First-principles data

## Li2BaAsP (Fmm2)
r²SCAN results
elastic Debye temperature: 366.9 K

## CuAu2Ag7 (Pm)
EAM (force field) results
elastic Debye temperature: 220.8 K

## CaLa2Ni4Ga2 (C2/m)
GGA-PBEsol results
elastic Debye temperature: 248.3 K

## RhCu5 (Cmmm)
GGA-PBEsol results
elastic Debye temperature: 353.0 K

## Cr5V4 (C2/m)
SevenNet-l3i5 (machine-learned potential) results
elastic Debye temperature: 426.2 K

## Co2Ir3NiW2 (Pm)
r²SCAN results
elastic Debye temperature: 412.7 K

## ordered Cd0.6Zn0.4Te (I-4m2)
GGA-PBEsol results
elastic Debye temperature: 181.3 K

## Zr2TiCu (P4/mmm)
GGA-PBEsol results
elastic Debye temperature: 332.7 K

## Ni2Co4PdPt5 (Imm2)
PET-OMat-S (machine-learned potential) results
elastic Debye temperature: 350.6 K

## Ag6RbCsS4 (C2/m)
MACE-MPA-0 (machine-learned potential) results
elastic Debye temperature: 116.0 K

## Ga3AlAu2Cu2Zr4 (Cmm2)
r²SCAN results
elastic Debye temperature: 336.3 K

## NiCo2AgF8 (Cmmm)
GGA-PBEsol results
remark: not the ground state
elastic Debye temperature: 336.5 K